Calculated properties

compound	method	remark	maximum possible log10 k∞ at 200 °C, k∞ in s⁻¹	maximum possible log10 k∞ at 300 °C, k∞ in s⁻¹	maximum possible log10 k∞ at 400 °C, k∞ in s⁻¹
gas-phase reaction GaEtCl2 → GaEtCl + Cl	a collision-limit estimate on ωB97M(2)//PBE0-D3(BJ)	not checked against measurements	-29.6	-21.4	-15.6
the gas-phase reaction Nb(OMe)5 → Nb(OMe)4 + OMe	a collision-limit estimate on ωB97M(2)//PBE0-D3(BJ)	not checked against measurements	-23.0	-15.7	-10.6
the gas-phase reaction Sn(NH2)2(NMe2)2 → Sn(NH2)2(NMe2) + NMe2	a collision-limit estimate on ωB97M-V//PBE0-D3(BJ)	not checked against measurements	-6.5	-1.8	1.5
gas-phase reaction La(OSiMe3)3 → La(OSiMe3)2 + OSiMe3	a collision-limit estimate on PBE0-D3(BJ)	not checked against measurements	-36.5	-26.6	-19.6